Computed values

crystal  system  method  E<sub>vac</sub> − E<sub>F</sub> [eV]
nickel subsulfide (Ni<sub>3</sub>S<sub>2</sub>)  film with its surfaces parallel to the (10-11) planes, with a thickness of about 8 Å  r2SCAN  4.67